At the HSE06-D3(BJ)//r2SCAN+rVV10 level, the etch step (*Si)2GeH2 → the surface without it + GeH2(g) (GeH2 leaving; once the site has reacted with 1 H2) on Si0.5Ge0.5(100)-(2×1), with one H on each dimer atom (at the Ge that starts bonded to H at 1.53, H at 1.54, Si at 2.39 and Si at 2.40 Å, whose 2.40 Å bond breaks, whose 2.39 Å bond breaks, 1.22 nm² cell) (remark: r2SCAN+rVV10 missed its lab check on barriers; no saddle was found; one random arrangement of the alloy) shows a reaction barrier of 4.53 eV.
At the ωB97M-V//r2SCAN+rVV10 with a CCSD(T) cluster correction level, the etch step (*CH2)SiF2(CH3) + HF(g) + H2O(g) → *CH3 + H2O(g) + SiF3(CH3)(g) (HF breaking the last Si-C back bond, with H2O as the proton's relay) on α-cristobalite SiO2(101) with 4.9 single silanols per nm² (1.63 nm² cell) (remark: r2SCAN+rVV10 missed its lab check on barriers) shows an energy barrier from the adsorbed state of 2.19 eV, a transition state energy with respect to the separated reactants of 1.05 eV and a transition-state energy relative to the adsorbed products of 3.21 eV.
According to HSE06-D3(BJ)//r2SCAN+rVV10, the reaction H2S → SH* + H* (dissociative adsorption) on clean Ge(100)-p(2×2) with buckled dimers (1.28 nm² cell) (remark: r2SCAN+rVV10 missed its lab check on barriers) has an energy barrier measured from the adsorbed state of 0.32 eV, an ETS relative to separated reactants of -0.52 eV and an Ea,rev of 1.00 eV.
At the HSE06-D3(BJ)//r2SCAN+rVV10 level, the etch step (*Si)(*SiH)2Si• + SF6(g) → (*Si)(*SiH)2SiF + SF5(g) (the dangling bond taking F from SF6) on hydrogen-terminated silicon (110) with one Si-H bond per top-layer atom (1.25 nm² cell) (remark: this method missed its lab check on barriers; semilocal DFT tends to lower or remove radicals' barriers) shows an activation energy Ea with respect to the adsorbed reactant state of 0.53 eV, a TS energy relative to isolated reactants of 0.35 eV, a backward activation energy Ea,b (adsorbed products as reference) of 1.96 eV and an effective barrier (largest energy rise from an earlier to a later state along the pathway, including desorption) of 0.53 eV.
At the rev-vdW-DF2//r2SCAN+rVV10 level, the reaction O-H* + O-Hf(OtBu)3* → (O)2Hf(OtBu)2* + tBuOH (later ligand exchange; following O-H* + Hf(OtBu)4 → O-Hf(OtBu)3* + tBuOH; the grafted Hf is bonded to two O of the surface) on hydroxylated (-111) surface of monoclinic HfO2, bearing 2.3 terminal and 2.3 bridging OH groups per square nanometre (1.31 nm² cell) (remark: r2SCAN+rVV10 missed its lab check on barriers; a higher saddle may lie on the way; a lower path may exist; may be largely strain; the saddle may be that of another motion) shows an activation energy Ea of 1.43 eV and an energy barrier of the reverse surface reaction, from adsorbed products of 0.21 eV.
At the r2SCAN+rVV10 level, the ligand transfer F* + AlH(CH3)2 → H* + AlF(CH3)2, which hands H to a top Al atom (originally bonded to 2 O and 2 F) on fluorinated alpha-Al2O3(0001), 10.2 F/nm² (1.37 nm² cell) (remark: this method missed its lab check on barriers; a higher saddle may lie on the way; a lower path may exist; the saddle may be that of another motion; the starting site has a lower form) shows an energy barrier from the adsorbed state of 0.23 eV, a transition state energy with respect to the separated reactants of -1.60 eV, a transition-state energy relative to the adsorbed products of 0.61 eV and an overall activation energy with desorption included, taken as the largest climb from any state to a later one of 1.98 eV.
At the rev-vdW-DF2//r2SCAN+rVV10 level, the etch step (*N)SiF3 + CF4(g) → *N(CF3) + SiF4(g) (CF4 breaking the last Si-N back bond; once the site has reacted with 2 HF) on F/NH-terminated a-Si3N4 (4.3 F/nm², 4.3 NH/nm²) (at the Si that starts bonded to F at 1.57, F at 1.58, F at 1.58 and N at 1.67 Å, whose 1.67 Å bond breaks, 1.16 nm² cell) (remark: r2SCAN+rVV10 missed its lab check on barriers; a structure isn't fully relaxed; its edge-sharing tetrahedra may be unusually reactive; one patch of a glass that a learned potential made; one site of one small amorphous model; the surface is metastable, as it has a lower form) shows an activation energy Ea with respect to the adsorbed reactant state of 3.37 eV, a TS energy relative to isolated reactants of 3.06 eV, a backward activation energy Ea,b (adsorbed products as reference) of 3.93 eV and an effective barrier (largest energy rise from an earlier to a later state along the pathway, including desorption) of 3.37 eV.
According to r2SCAN+rVV10, the reaction Si2H6(g) → Si2H5* + H* (dissociative adsorption; Si2H5 goes to the P atom and H to the Ge atom) at the two atoms of one dimer (bare Ge and bare P) on clean Ge(001)-2×1 (2.56 nm² cell) (remark: this method missed its lab check on barriers) has an energy barrier measured from the adsorbed state of 0.42 eV, an ETS relative to separated reactants of -0.10 eV, an Ea,rev of 1.40 eV and an overall activation energy, largest rise from any state to a later one of 0.42 eV.
At the r2SCAN+rVV10 level, the etch step *Y + *OH + HF(g) + H2O(g) → *Y-F + H2O(g) + H2O(g) (HF turning OH into H2O, with H2O as the proton's relay) on hydroxylated bixbyite Y2O3(111), with 3.1 bridging OH per nm² (1.94 nm² cell) (remark: not checked against measurements; a lower path may exist) shows an energy barrier from the adsorbed state of 0.36 eV, a transition state energy with respect to the separated reactants of -1.20 eV and a transition-state energy relative to the adsorbed products of 1.30 eV.
According to r2SCAN+rVV10, the ligand transfer F* + CH3COCl → Cl* + CH3COF, which hands Cl to a top Ga atom (originally bonded to 3 F and 2 O) on fluorinated (010)-oriented beta-phase Ga2O3, fluorine areal density 11.6×10¹⁴ cm⁻² (1.37 nm² cell) (remark: this method missed its lab check on barriers; a lower path may exist; the barrier may be largely the molecule's release from another site; the saddle covers only part of the step; the surface is metastable, as it has a lower form) has an energy barrier from the adsorbed state of 0.29 eV and a transition state energy with respect to the separated reactants of -0.91 eV.
According to rev-vdW-DF2//r2SCAN+rVV10, the etch step CHF3(g) → CF2 (near the surface, with no covalent bond to it) + F (on 1 C) + H (on 1 C) (CHF3 breaking its C-F bond) on bare diamond(100), with symmetric dimers (2×1) (1.01 nm² cell) (remark: not checked against measurements; its electronic state is in doubt; other bonds change too; r2SCAN+rVV10's magnetism here may be an artefact) has an activation energy Ea with respect to the adsorbed reactant state of 1.66 eV, a TS energy relative to isolated reactants of 1.44 eV, an Ea,rev of 2.07 eV and an overall activation energy (maximum energy increase from any state to any subsequent state) of 1.66 eV.
At the r2SCAN+rVV10 level, the reaction O-H* + InMe3 → O-InMe2* + CH4 (first ligand exchange) on hydroxylated hexagonal La2O3(0001), with 10.0 OH per nm² (1.20 nm² cell) (remark: this method missed its lab check on barriers) shows an energy barrier measured from the adsorbed state of 0.71 eV and an ETS relative to separated reactants of -0.89 eV.